DFT results

Compound; Symmetry; Case; Method; Result
cesium lead triiodide; I4/mcm; +3.6% uniaxial strain along [100], other dimensions held; SevenNet-l3i5 (machine-learned potential); "ΔE vs. the undeformed cell 3.302 meV per atom; uniaxial stress (+ tensile, − compressive) 0.587 GPa"
ZrWS4; P-6m2; +1% biaxial strain in the (0001) plane; PBE+D3(BJ); out-of-plane strain normal to (0001) -0.297 %